{"formula": "Ca2AuGa(010)", "sg": "Amm2", "case": "8.2 Å film", "xc": "GGA-PBEsol", "workfunction [eV]": 3.09}
{"formula": "KAsF6", "sg": "C2/m", "xc": "r2SCAN+D4", "conduction-band effective mass [m_e]": 0.88}
{"formula": "Ta2NbW3", "sg": "Cmmm", "xc": "r²SCAN", "mean atomic volume [Å³/atom]": 16.8}
{"formula": "Hf2ZrRhAu2Al3", "sg": "Amm2", "case": "(010) surface, 17.4 Å film", "xc": "HSE", "calculated bandgap energy [eV]": 0.00}
{"formula": "Sr2Ca2La4In7Sn", "sg": "Cm", "case": "middle pair", "xc": "GAM", "remark": "doubtful: it includes the strain energy of another functional's geometry", "binding energy E_b of the defect pair (negative for attraction) [eV]": 0.022}
{"formula": "Hf2Co3Si4", "sg": "P21/c", "case": "neutral V_Co (6-fold site), 36-atom cell, from the pure elements", "xc": "SevenNet-l3i5 (machine-learned potential)", "defect formation enthalpy ΔH_f [eV]": 1.92}
{"formula": "CrGe2F6", "sg": "P-1", "case": "nanosheet, 1 layer", "xc": "LDA+U", "ionization energy [eV]": 5.30}
{"formula": "Ni6Cu3Sn2Sb(10-10)", "sg": "P-3m1", "case": "7.2 Å film", "xc": "HSE", "remark": "doubtful: it includes the strain energy of another functional's geometry", "surface energy per unit area [J/m2]": 1.51}
{"formula": "K2Cr2O7", "sg": "C2/c", "case": "neutral V_O (site 4 of 4), 44-atom cell, from the pure elements", "xc": "GGA-PBEsol", "remark": "doubtful: the cell isn't fully relaxed", "defect formation enthalpy ΔH_f [eV]": 3.51}
{"formula": "HoCu2Si2", "sg": "I4/mmm", "xc": "HISS", "calculated bandgap energy [eV]": 0.00}
{"formula": "Bi4STe2Se3", "sg": "Cm", "xc": "r2SCAN+D3(BJ)", "directionally averaged hole effective mass (harmonic mean) [m_e]": 0.255, "alloy formation enthalpy from the Cm parent compounds Bi4STe5 and Bi4SSe5 [meV atom⁻¹]": 11.65}
{"formula": "MgPt6Al", "sg": "P4/mmm", "case": "neutral V_Pt (next to 4 Al and 8 Pt), 32-atom cell, from the pure elements", "xc": "vdW-DF-cx", "remark": "doubtful: it includes the strain energy of another functional's geometry", "defect formation enthalpy ΔH_f [eV]": 1.71}
{"formula": "NbPdSi", "sg": "Pnma", "case": "(010) surface, 9.4 Å film", "xc": "optB86b-vdW", "workfunction [eV]": 4.59}
{"formula": "MoSi2", "sg": "Pnma", "xc": "BLYP", "density of states within about 0.4 eV of the Fermi energy [states/eV per atom]": 0.112}
{"formula": "SrMg2Zn2", "sg": "I4/mmm", "case": "neutral N_i, 25-atom cell", "xc": "r2SCAN+SOC", "density of states within about 0.4 eV of the Fermi energy [states/eV per atom]": 0.534}
{"formula": "RbCo3O6", "sg": "C2/m", "case": "(010) surface, 12.6 Å film", "xc": "HSE", "density of states within about 0.2 eV of the Fermi energy [states/eV per atom]": 0.080, "electron spin polarization in an energy window around E_F [%]": -100, "largest atomic spin magnetic moment [μ_B]": 2.140}
{"formula": "Co3Al(110)", "sg": "Fm-3m", "case": "7.9 Å film", "xc": "DFT-LDA", "workfunction [eV]": 5.14}
{"formula": "Au", "sg": "Im-3m", "case": "Zr_Au, 1 in 32", "xc": "HSE", "density of states within about 0.4 eV of the Fermi energy [states/eV per atom]": 0.231}
{"formula": "CaPdMnGe2(100)", "sg": "I-4m2", "case": "8.3 Å film", "xc": "SevenNet-0 (machine-learned potential)", "surface energy per unit area [J/m2]": 0.84}
{"formula": "Mo2C", "sg": "P-31m", "case": "Co_Mo, 1 in 18", "xc": "PET-OMat-S (machine-learned potential)", "ΔE_sub [eV]": 1.02}
{"formula": "P2S3", "sg": "Pmn21", "xc": "rVV10", "directionally averaged hole effective mass (harmonic mean) [m_e]": 1.485}
{"formula": "Mg3ZrPt2(110)", "sg": "Pmc21", "case": "7.4 Å film", "xc": "GGA-PBEsol", "workfunction [eV]": 3.77}
{"formula": "Zr4NbPd3", "sg": "P4/mmm", "xc": "SG4", "density of states within about 0.2 eV of the Fermi energy [states/eV per atom]": 1.150}
{"formula": "Sc4InS2", "sg": "Cmcm", "case": "neutral Sc vacancy (10-fold site), 28-atom cell", "xc": "AM05", "density of states within about 0.4 eV of the Fermi energy [states/eV per atom]": 0.676}
{"formula": "MgZr6Sn", "sg": "P-6m2", "case": "neutral V_Zr (site 1 of 2), 24-atom cell", "xc": "GGA-PBEsol", "density of states within about 0.4 eV of the Fermi energy [states/eV per atom]": 1.018}
{"formula": "Pb7S5Se2", "sg": "P-1", "case": "(100) surface, 8.2 Å film", "xc": "SG4", "CBM depth below vacuum [eV]": 3.46}
{"formula": "CuCo2Te4", "sg": "I41/amd", "case": "Sb substituting for Te, 1 in 16", "xc": "GGA-PBEsol", "ΔE_sub [eV]": 0.32}
{"formula": "CdZn3S4", "sg": "P-4m2", "case": "Sb_Zn (site 1 of 2), 1 in 12", "xc": "N12", "net spin magnetic moment per cell [μ_B]": 0.970, "largest atomic spin magnetic moment [μ_B]": 0.241}
{"formula": "Pb3Sn2S2Te3(010)", "sg": "Cm", "case": "8.7 Å film", "xc": "HSE", "CBM depth below vacuum [eV]": 3.54}
{"formula": "Cd7S2Te5", "sg": "R3m", "case": "neutral V_Cd (site 3 of 7), 42-atom cell, from the pure elements", "xc": "r2SCAN+D3(BJ)-ATM", "remark": "doubtful: it includes the strain energy of another functional's geometry", "defect formation enthalpy ΔH_f [eV]": 2.81}
{"formula": "Hf5Mn4Fe", "sg": "P4/mmm", "xc": "SevenNet-0 (machine-learned potential)", "formation energy from the elements [eV atom⁻¹]": -0.23}
{"formula": "BaPdSi", "sg": "P213", "case": "Ga_Si, 1 in 8", "xc": "r²SCAN", "cell length a [Å]": 6.726, "average nearest-neighbor distance at the 3-coordinate dopant site [Å]": 2.512, "ΔV/V (per-atom volumes) [%]": 1.029}